Within LDA, the indium gallium telluride InGaTe$_5$ (space group Cmc2$_1$, orthorhombic) (remark: doubtful: it includes the strain energy of another functional's geometry) is found to have a mixing enthalpy with respect to Cmc21 Ga$_2$Te$_5$ and Cmc21 In$_2$Te$_5$ of 3.413 meV per atom.